DFT results

crystal & space group & system & theory & result \\
\hline
GdPtSi & I4$_{1}$md, no. 109 & - & hybrid DFT (HSE06) & density of states within about 0.2 eV of the Fermi level 0.453 states/eV per atom; spin polarisation near the Fermi level 4.09 %; largest spin moment on one atom 7.148 μB \\
IrRhGe4 & I41/amd & (110) surface, 4.2 Å film & rVV10 & density of states within about 0.2 eV of the Fermi level 0.466 states/eV per atom \\
(100)-oriented CoGe$_{2}$Ti surface & P4/nmm, no. 129 & 5.5 Å thick & r2SCAN+rVV10 & density of states within about 0.2 eV of the Fermi level 0.743 states/eV per atom \\
Cl$_{4}$ORuTl & C2/m, no. 12 & ultrathin sheet, thickness of 2 layers & DFT (r2SCAN) & density of states within about 0.2 eV of the Fermi level 0.391 states/eV per atom \\
BaCd & - & thin film exposing the (110) face, thickness ~9 Å, Ca replacing the outermost Ba atoms & hybrid DFT (HSE06) & density of states within about 0.2 eV of the Fermi level 0.616 states/eV per atom \\
(101)-oriented As$_{4}$CaCo$_{4}$La surface & P4/mmm, no. 123 & 11.1 Å thick & DFT-PBEsol & density of states within about 0.2 eV of the Fermi level 0.714 states/eV per atom; spin polarisation near the Fermi level 13.88 %; largest spin moment on one atom 0.469 μB \\
Mg5TiIr6 & - & (001) film, about 13 Å thick ({110} on the underlying cubic axes), with In for the outermost Mg & DFT (r2SCAN) & density of states within about 0.2 eV of the Fermi level 0.424 states/eV per atom \\
AlNNiO & P4/nmm, no. 129 & - & DFT (LDA) & density of states within about 0.2 eV of the Fermi level 0.442 states/eV per atom \\
Y2SnN & P63/mmc & (11-20) surface, 8.7 Å film & DFT-PBEsol & density of states within about 0.2 eV of the Fermi level 0.653 states/eV per atom \\
L12 Co$_{3}$V & - & - & OFR2 & density of states within about 0.2 eV of the Fermi level 0.728 states/eV per atom; mean Fermi velocity 2.905 10⁵ m/s \\
(010)-oriented GeLa$_{6}$Te$_{5}$ surface & C2/m, no. 12 & 6.7 Å thick & DFT (r2SCAN) & density of states within about 0.2 eV of the Fermi level 0.490 states/eV per atom \\
(110)-oriented AgSc$_{2}$Zr$_{2}$ surface & I4/mmm, no. 139 & 9.0 Å thick & hybrid DFT (HSE06) & density of states within about 0.2 eV of the Fermi level 1.042 states/eV per atom \\